Computed values

thermal ALD of RuAl on Al/Ru-terminated RuAl(110) from RuCp2, then Al(CH3)3, doses: 10 Pa for 2 s then 100 Pa for 10 s, with 5 s purges; a mean-field microkinetic model on RPBE//rev-vdW-DF2 (worse than guessing on published processes) (remark: this model missed its lab check; the model has no sink for the precursor's carbon, so any that stays limits growth; no growth of RuAl, with solid C favoured; that may be false, as this functional puts deposition too far uphill); net areal density of Al atoms added per cycle at 400 °C: 0.00 atoms/nm²; net areal density of Ru atoms added per cycle at 400 °C: 0.00 atoms/nm²
Ni2Al3 on Al-terminated Ni2Al3(10-11) (thermal ALD, pulse order: Ni(CO)4, Al(CH3CH(CH2)CH3)3), doses: 10 Pa for 2 s then 100 Pa for 10 s, with 5 s purges; a mean-field microkinetic model on r2SCAN+rVV10//rev-vdW-DF2 (worse than guessing on published processes) (remark: this model missed its lab check; growth from the precursor alone may be false; the model has no sink for the precursor's carbon, so any that stays limits growth; no growth of Ni2Al3, with solid C favoured; that may be false, as this functional puts deposition too far uphill; the co-reactant alone keeps depositing its own metal); net areal density of Al atoms added per cycle at 100 °C: 0.098 atoms/nm²; net areal density of Ni atoms added per cycle at 100 °C: 0.051 atoms/nm²
thermal ALD of RhAl on Al/Rh-terminated RhAl(110) from RhF6, then Al(CH3)2Cl, then H2, doses: 10 Pa for 2 s then 100 Pa for 10 s then 100 Pa for 10 s, with 5 s purges; a mean-field microkinetic model on r2SCAN+rVV10//rev-vdW-DF2 (worse than guessing on published processes) (remark: this model missed its lab check; saturation is unsure, as dense layers rebuild the surface; self-limited growth, off the film's composition, with solid AlF3 favoured; the amount may depend on the film's assumed reach; the outcome rests on a by-product's vapour pressure, which is very unsure; the cycles swing, perhaps falsely, and their mean is taken); net areal density of Al atoms added per cycle at 200 °C: 0.37 atoms/nm²
thermal ALD of ZrAl3 on Al-terminated D023-ZrAl3(110) from ZrBr4, then Al(N(CH3)2)3, then H2, doses: 10 Pa for 2 s then 100 Pa for 10 s then 100 Pa for 10 s, with 5 s purges; a mean-field microkinetic model on r2SCAN+rVV10//rev-vdW-DF2 (worse than guessing on published processes) (remark: this model missed its lab check; saturation is unsure, as dense layers rebuild the surface; no growth of ZrAl3, with solid AlN favoured; that may be false, as this functional puts deposition too far uphill; the co-reactant alone keeps depositing its own metal; not yet steady); net areal density of Al atoms added per cycle at 300 °C: 0.42 atoms/nm²; net areal density of Zr atoms added per cycle at 300 °C: 0.14 atoms/nm²
thermal ALD of CoAl on Al/Co-terminated CoAl(110) from CoCp2, then AlH(CH3)2, doses: 10 Pa for 2 s then 100 Pa for 10 s, with 5 s purges; a mean-field microkinetic model on r2SCAN+rVV10//rev-vdW-DF2 (worse than guessing on published processes) (remark: this model missed its lab check; the model has no sink for the precursor's carbon, so any that stays limits growth; the slab's lower magnetic state isn't used; no growth of CoAl, with solid C favoured; that may be false, as this functional puts deposition too far uphill); net areal density of Al atoms added per cycle at 200 °C: 0.26 atoms/nm²; net areal density of Co atoms added per cycle at 200 °C: 0.00 atoms/nm²
thermal ALD of NiAl on Al-terminated NiAl(100) from Ni(EtCp)2, then AlCl3, then H2, doses: 10 Pa for 2 s then 100 Pa for 10 s then 100 Pa for 10 s, with 5 s purges; a mean-field microkinetic model on rev-vdW-DF2 (worse than guessing on published processes) (remark: this model missed its lab check; the model has no sink for the precursor's carbon, so any that stays limits growth; no growth of NiAl, with solid C favoured; that may be false, as this functional puts deposition too far uphill); net areal density of Al atoms added per cycle at 400 °C: 0.0067 atoms/nm²; net areal density of Ni atoms added per cycle at 400 °C: 0.0067 atoms/nm²
thermal ALD of Al3Ti on Al-terminated Al3Ti(110) from TiCpCl3, then Al(CH3)3, doses: 10 Pa for 2 s then 100 Pa for 10 s, with 5 s purges; a mean-field microkinetic model on r2SCAN+rVV10//rev-vdW-DF2 (worse than guessing on published processes) (remark: this model missed its lab check; the model has no sink for the precursor's carbon, so any that stays limits growth; saturation is unsure, as dense layers rebuild the surface; the cycles deposit an excess of the co-reactant's metal, with solid C favoured; the co-reactant alone keeps depositing its own metal; not yet steady); net areal density of Al atoms added per cycle at 400 °C: 13 atoms/nm²; net areal density of Ti atoms added per cycle at 400 °C: 0.00 atoms/nm²
thermal ALD of CuAl2 on Al/Cu-terminated θ-CuAl2(101) from [Cu(Me-amd)]2, then Al(CH3CH(CH2)CH3)3, doses: 10 Pa for 2 s then 100 Pa for 10 s, with 5 s purges, Me-amd: N,N'-dimethylacetamidinate; a mean-field microkinetic model on rev-vdW-DF2 (worse than guessing on published processes) (remark: this model missed its lab check; growth from the precursor alone may be false; the precursor already loosens a ligand as it lands; the model has no sink for the precursor's carbon, so any that stays limits growth; saturation is unsure, as dense layers rebuild the surface; no growth of CuAl2, with solid C favoured; that may be false, as this functional puts deposition too far uphill; the co-reactant alone keeps depositing its own metal; not yet steady); net areal density of Al atoms added per cycle at 100 °C: 0.00 atoms/nm²; net areal density of Cu atoms added per cycle at 100 °C: 0.0052 atoms/nm²